Calculated properties

Q: What does r2SCAN + harmonic transition-state theory give for an added carbon atom in amorphous Ru70Ta30 (mean over cells, no tunneling) (remark: not checked against measurements; for H in metallic glasses such barriers are mostly above the measured ones; a learned potential made the glass; may be off by several orders of magnitude)?
A: The diffusion coefficient at 25 °C as log₁₀(D/(m²/s)) is -29.1, the diffusion coefficient at 100 °C as log₁₀(D/(m²/s)) is -24.6 and the diffusion coefficient at 400 °C as log₁₀(D/(m²/s)) is -16.6.

Q: What does PBEsol + harmonic transition-state theory on rescaled r2SCAN geometries and vibrations give for an extra S atom in amorphous TiSi (mean over cells, no tunneling) (remark: not checked against measurements; a site's energy may be too low, if the glass itself settled; a most stable site has a host atom moved to another place, and a lower one may have been missed; one hop may have a higher saddle; an unconverged hop may be higher; for H in metallic glasses such barriers are mostly above the measured ones; a learned potential made the glass; may be off by several orders of magnitude)?
A: The diffusion coefficient at 25 °C as log₁₀(D/(m²/s)) is -54.1, the diffusion coefficient at 100 °C as log₁₀(D/(m²/s)) is -44.6 and the diffusion coefficient at 400 °C as log₁₀(D/(m²/s)) is -27.7.

Task: estimate the PBEsol + harmonic transition-state theory on rescaled r2SCAN geometries and vibrations result for diffusion of interstitial B in VSi2 in P6222 (in the fastest direction, along [001]) (remark: not checked against measurements; most of the impurity would be trapped at vacancies, so a measured diffusivity would be lower; reaching this path from the most stable site may cost more).
Answer: log₁₀[D(100 °C)/(m² s⁻¹)] -36.7, log₁₀[D(400 °C)/(m² s⁻¹)] -22.9, log₁₀[D(800 °C)/(m² s⁻¹)] -16.5, activation energy for diffusion from the Arrhenius slope at 400 °C 2.30 eV and log10 of the diffusion pre-exponential factor D_0 (m²/s) at 400 °C -5.7

Task: estimate the r2SCAN+rVV10 + harmonic transition-state theory on rescaled r2SCAN geometries and vibrations result for diffusion of interstitial C in Pd2Si in P-62m (in the slowest direction, within the (001) plane) (remark: not checked against measurements; one saddle of the network is mostly a move of host atoms, with an assumed prefactor; one hop wasn't confirmed by a DFT saddle, so a barrier may be higher).
Answer: log₁₀[D(100 °C)/(m² s⁻¹)] -26.7, log₁₀[D(400 °C)/(m² s⁻¹)] -17.8, log₁₀[D(800 °C)/(m² s⁻¹)] -13.7, activation energy for diffusion from the Arrhenius slope at 400 °C 1.48 eV and log10 of the diffusion pre-exponential factor D_0 (m²/s) at 400 °C -6.7

Task: estimate the PBEsol + harmonic transition-state theory on rescaled r2SCAN geometries and vibrations result for diffusion of interstitial He in ZrN in Fm-3m (remark: not checked against measurements; most of the impurity would be trapped at vacancies, so a measured diffusivity would be lower).
Answer: log₁₀[D(100 °C)/(m² s⁻¹)] -20.5, log₁₀[D(400 °C)/(m² s⁻¹)] -14.1, log₁₀[D(800 °C)/(m² s⁻¹)] -11.2, activation energy for diffusion from the Arrhenius slope at 400 °C 1.06 eV and log10 of the diffusion pre-exponential factor D_0 (m²/s) at 400 °C -6.2

Task: estimate the PBEsol + harmonic transition-state theory on rescaled r2SCAN geometries and vibrations result for diffusion of interstitial C in TiAlN2 in I41/amd (at rest C takes a site of N and pushes that atom out, in the fastest direction, within the (001) plane) (remark: not checked against measurements; most of the impurity would be trapped at vacancies, so a measured diffusivity would be lower).
Answer: log₁₀[D(100 °C)/(m² s⁻¹)] -33.3, log₁₀[D(400 °C)/(m² s⁻¹)] -21.5, log₁₀[D(800 °C)/(m² s⁻¹)] -16.0, activation energy for diffusion from the Arrhenius slope at 400 °C 1.96 eV and log10 of the diffusion pre-exponential factor D_0 (m²/s) at 400 °C -6.8

Task: estimate the r2SCAN + harmonic transition-state theory result for diffusion of interstitial P in CoSi in P213 (at rest P takes a site of Si and pushes that atom out) (remark: not checked against measurements; the barrier for three-dimensional diffusion is at rougher settings; one hop wasn't confirmed by a DFT saddle, so a barrier may be higher; most of the impurity would be trapped at vacancies, so a measured diffusivity would be lower; reaching this path from the most stable site may cost more).
Answer: log₁₀[D(100 °C)/(m² s⁻¹)] -18.3, log₁₀[D(400 °C)/(m² s⁻¹)] -13.3, log₁₀[D(800 °C)/(m² s⁻¹)] -11.0, activation energy for diffusion from the Arrhenius slope at 400 °C 0.83 eV and log10 of the diffusion pre-exponential factor D_0 (m²/s) at 400 °C -7.0

Q: What does RPBE + harmonic transition-state theory on rescaled r2SCAN geometries and vibrations give for an extra Cl atom in amorphous Ta75Si25 (mean over cells, no tunneling) (remark: not checked against measurements; a most stable site has a host atom moved to another place, and a lower one may have been missed; the glass itself settled at a site, which makes this unsure; for H in metallic glasses such barriers are mostly above the measured ones; a learned potential made the glass; may be off by several orders of magnitude)?
A: The diffusion coefficient at 25 °C as log₁₀(D/(m²/s)) is -43.4, the diffusion coefficient at 100 °C as log₁₀(D/(m²/s)) is -36.0 and the diffusion coefficient at 400 °C as log₁₀(D/(m²/s)) is -22.9.

Q: What does PBEsol + harmonic transition-state theory on rescaled r2SCAN geometries and vibrations give for C migration by the interstitial mechanism in ZrB2 in P6/mmm (on the way C takes a site of B and pushes that atom out, in the fastest direction, within the (001) plane) (remark: not checked against measurements; most of the impurity would be trapped at vacancies, so a measured diffusivity would be lower)?
A: The log₁₀[D(100 °C)/(m² s⁻¹)] is -22.1, the log₁₀[D(400 °C)/(m² s⁻¹)] is -15.0, the log₁₀[D(800 °C)/(m² s⁻¹)] is -11.6, the activation energy for diffusion from the Arrhenius slope at 400 °C is 1.20 eV and the log10 of the diffusion pre-exponential factor D_0 (m²/s) at 400 °C is -6.0.

Task: estimate the r2SCAN + harmonic transition-state theory result for an added chlorine atom in amorphous Ru72B28 (mean over cells, no tunneling) (remark: not checked against measurements; a most stable site has a host atom moved to another place, and a lower one may have been missed; one hop may have a higher saddle; mostly host atoms move at a saddle, so the prefactor is poor; leaves out a cell with no converged saddle; for H in metallic glasses such barriers are mostly above the measured ones; a learned potential made the glass; may be off by several orders of magnitude).
Answer: diffusion coefficient at 25 °C as log₁₀(D/(m²/s)) -51.8, diffusion coefficient at 100 °C as log₁₀(D/(m²/s)) -42.8 and diffusion coefficient at 400 °C as log₁₀(D/(m²/s)) -26.8

Task: estimate the PBEsol + harmonic transition-state theory on rescaled r2SCAN geometries and vibrations result for diffusion of interstitial He in WSi2 in I4/mmm (in the fastest direction, within the (001) plane) (remark: not checked against measurements; most of the impurity would be trapped at vacancies, so a measured diffusivity would be lower).
Answer: log₁₀[D(100 °C)/(m² s⁻¹)] -14.8, log₁₀[D(400 °C)/(m² s⁻¹)] -10.8, log₁₀[D(800 °C)/(m² s⁻¹)] -9.0, activation energy for diffusion from the Arrhenius slope at 400 °C 0.67 eV and log10 of the diffusion pre-exponential factor D_0 (m²/s) at 400 °C -5.8

Task: estimate the PBEsol + harmonic transition-state theory on rescaled r2SCAN geometries and vibrations result for He migration by the interstitial mechanism in TiAl in P4/mmm (in the slowest direction, within the (001) plane) (remark: not checked against measurements; run without spin, though r2SCAN would give the crystal moments; most of the impurity would be trapped at vacancies, so a measured diffusivity would be lower).
Answer: log₁₀[D(100 °C)/(m² s⁻¹)] -10.1, log₁₀[D(400 °C)/(m² s⁻¹)] -8.5, log₁₀[D(800 °C)/(m² s⁻¹)] -7.7, activation energy for diffusion from the Arrhenius slope at 400 °C 0.27 eV and log10 of the diffusion pre-exponential factor D_0 (m²/s) at 400 °C -6.4

Task: estimate the RPBE + harmonic transition-state theory on rescaled r2SCAN geometries and vibrations result for diffusion of interstitial N in MoP in P-6m2 (in the fastest direction, within the (001) plane) (remark: not checked against measurements; most of the impurity would be trapped at vacancies, so a measured diffusivity would be lower).
Answer: log₁₀[D(100 °C)/(m² s⁻¹)] -33.3, log₁₀[D(400 °C)/(m² s⁻¹)] -21.1, log₁₀[D(800 °C)/(m² s⁻¹)] -15.5, activation energy for diffusion from the Arrhenius slope at 400 °C 2.02 eV and log10 of the diffusion pre-exponential factor D_0 (m²/s) at 400 °C -6.0

Task: estimate the r2SCAN+rVV10 + harmonic transition-state theory on rescaled r2SCAN geometries and vibrations result for diffusion of interstitial Br in MoN in Pnma (at rest Br takes a site of N and pushes that atom out, in the fastest direction, along [010]) (remark: not checked against measurements; the small cell strains the interstitial, raising its energy; the small cell strains the saddle, raising its energy; the barrier along one axis is at rougher settings; one hop wasn't confirmed by a DFT saddle, so a barrier may be higher; a lower path may have been missed; most of the impurity would be trapped at vacancies, so a measured diffusivity would be lower).
Answer: log₁₀[D(100 °C)/(m² s⁻¹)] -73.1, log₁₀[D(400 °C)/(m² s⁻¹)] -43.7, log₁₀[D(800 °C)/(m² s⁻¹)] -30.1, activation energy for diffusion from the Arrhenius slope at 400 °C 4.88 eV and log10 of the diffusion pre-exponential factor D_0 (m²/s) at 400 °C -7.2

Task: estimate the PBEsol + harmonic transition-state theory on rescaled r2SCAN geometries and vibrations result for diffusion of interstitial He in Ru2Al3 in I4/mmm (in the fastest direction, within the (001) plane) (remark: not checked against measurements; most of the impurity would be trapped at vacancies, so a measured diffusivity would be lower; reaching this path from the most stable site may cost more).
Answer: log₁₀[D(100 °C)/(m² s⁻¹)] -11.4, log₁₀[D(400 °C)/(m² s⁻¹)] -9.0, log₁₀[D(800 °C)/(m² s⁻¹)] -8.0, activation energy for diffusion from the Arrhenius slope at 400 °C 0.38 eV and log10 of the diffusion pre-exponential factor D_0 (m²/s) at 400 °C -6.2

Q: What does RPBE + harmonic transition-state theory on rescaled r2SCAN geometries and vibrations give for P migration by the interstitial mechanism in TaC in Fm-3m (at rest P takes a site of C and pushes that atom out) (remark: not checked against measurements; the small cell strains the interstitial, raising its energy; the small cell strains the saddle, raising its energy; most of the impurity would be trapped at vacancies, so a measured diffusivity would be lower; reaching this path from the most stable site may cost more)?
A: The log₁₀[D(100 °C)/(m² s⁻¹)] is -43.3, the log₁₀[D(400 °C)/(m² s⁻¹)] is -27.4, the log₁₀[D(800 °C)/(m² s⁻¹)] is -20.0, the activation energy for diffusion from the Arrhenius slope at 400 °C is 2.64 eV and the log10 of the diffusion pre-exponential factor D_0 (m²/s) at 400 °C is -7.6.

Q: What does RPBE + harmonic transition-state theory on rescaled r2SCAN geometries and vibrations give for an added carbon atom in amorphous Ta4N5 (mean over cells, no tunneling) (remark: not checked against measurements; a most stable site has a host atom moved to another place, and a lower one may have been missed; an unconverged hop may be higher; a cell of the glass isn't fully settled; the settled glass's own saddles weren't calculated, which makes the barrier unsure; for H in metallic glasses such barriers are mostly above the measured ones; a learned potential made the glass; may be off by several orders of magnitude)?
A: The diffusion coefficient at 25 °C as log₁₀(D/(m²/s)) is -72.6, the diffusion coefficient at 100 °C as log₁₀(D/(m²/s)) is -59.3 and the diffusion coefficient at 400 °C as log₁₀(D/(m²/s)) is -35.9.

Task: estimate the RPBE + harmonic transition-state theory on rescaled r2SCAN geometries and vibrations result for Br migration by the interstitial mechanism in WN in Pm-3m (at rest Br takes a site of N and pushes that atom out) (remark: not checked against measurements; the lowest interstitial has a host atom off its site, which may take a high barrier to reach; in the undisturbed crystal it would dissolve less, bind to vacancies much more strongly and perhaps move faster; the small cell strains the interstitial, raising its energy; one saddle of the network is mostly a move of host atoms, with an assumed prefactor; a lower path may have been missed; most of the impurity would be trapped at vacancies, so a measured diffusivity would be lower).
Answer: log₁₀[D(100 °C)/(m² s⁻¹)] -70.7, log₁₀[D(400 °C)/(m² s⁻¹)] -42.9, log₁₀[D(800 °C)/(m² s⁻¹)] -30.0, activation energy for diffusion from the Arrhenius slope at 400 °C 4.62 eV and log10 of the diffusion pre-exponential factor D_0 (m²/s) at 400 °C -8.3

Q: What does PBEsol + harmonic transition-state theory on rescaled r2SCAN geometries and vibrations give for an extra H atom in amorphous Ta4N (mean over cells, no tunneling) (remark: not checked against measurements; for H in metallic glasses such barriers are mostly above the measured ones; a learned potential made the glass; may be off by several orders of magnitude)?
A: The diffusion coefficient at 25 °C as log₁₀(D/(m²/s)) is -18.0, the diffusion coefficient at 100 °C as log₁₀(D/(m²/s)) is -15.7 and the diffusion coefficient at 400 °C as log₁₀(D/(m²/s)) is -11.6.

Q: What does r2SCAN + harmonic transition-state theory give for diffusion of interstitial O in TiTaN2 in I41/amd (on the way O takes a site of N and pushes that atom out, in the slowest direction, within the (001) plane) (remark: not checked against measurements; the real crystal is probably full of vacancies, unlike this ideal one; one saddle of the network is mostly a move of host atoms, with an assumed prefactor; most of the impurity would be trapped at vacancies, so a measured diffusivity would be lower)?
A: The log₁₀[D(100 °C)/(m² s⁻¹)] is -21.0, the log₁₀[D(400 °C)/(m² s⁻¹)] is -14.8, the log₁₀[D(800 °C)/(m² s⁻¹)] is -11.9, the activation energy for diffusion from the Arrhenius slope at 400 °C is 1.03 eV and the log10 of the diffusion pre-exponential factor D_0 (m²/s) at 400 °C is -7.1.

Q: What does PBEsol + harmonic transition-state theory on rescaled r2SCAN geometries and vibrations give for diffusion of interstitial C in Ta4N3 in I4/mmm (on the way C takes a site of N and pushes that atom out, in the fastest direction, within the (001) plane) (remark: not checked against measurements; a lower path may have been missed)?
A: The log₁₀[D(100 °C)/(m² s⁻¹)] is -64.7, the log₁₀[D(400 °C)/(m² s⁻¹)] is -38.2, the log₁₀[D(800 °C)/(m² s⁻¹)] is -25.9, the activation energy for diffusion from the Arrhenius slope at 400 °C is 4.41 eV and the log10 of the diffusion pre-exponential factor D_0 (m²/s) at 400 °C is -5.2.

Q: What does PBEsol + harmonic transition-state theory on rescaled r2SCAN geometries and vibrations give for an extra O atom in amorphous W36Si14N50 (mean over cells, no tunneling) (remark: not checked against measurements; for H in metallic glasses such barriers are mostly above the measured ones; a learned potential made the glass; may be off by several orders of magnitude)?
A: The diffusion coefficient at 25 °C as log₁₀(D/(m²/s)) is -62.9, the diffusion coefficient at 100 °C as log₁₀(D/(m²/s)) is -51.6 and the diffusion coefficient at 400 °C as log₁₀(D/(m²/s)) is -31.5.

Task: estimate the RPBE + harmonic transition-state theory on rescaled r2SCAN geometries and vibrations result for an added oxygen atom in amorphous Ta50C25N25 (mean over cells, no tunneling) (remark: not checked against measurements; a saddle's energy may be too low, if the glass itself settled; a most stable site has a host atom moved to another place, and a lower one may have been missed; mostly host atoms move at a saddle, so the prefactor is poor; for H in metallic glasses such barriers are mostly above the measured ones; a learned potential made the glass; may be off by several orders of magnitude).
Answer: diffusion coefficient at 25 °C as log₁₀(D/(m²/s)) -46.8, diffusion coefficient at 100 °C as log₁₀(D/(m²/s)) -38.7 and diffusion coefficient at 400 °C as log₁₀(D/(m²/s)) -24.4

Task: estimate the RPBE + harmonic transition-state theory result for diffusion of interstitial P in Ni in Fm-3m (ferromagnetic) (remark: not checked against measurements; most of the impurity would be trapped at vacancies, so a measured diffusivity would be lower).
Answer: log₁₀[D(100 °C)/(m² s⁻¹)] -19.4, log₁₀[D(400 °C)/(m² s⁻¹)] -13.2, log₁₀[D(800 °C)/(m² s⁻¹)] -10.4, activation energy for diffusion from the Arrhenius slope at 400 °C 1.03 eV and log10 of the diffusion pre-exponential factor D_0 (m²/s) at 400 °C -5.5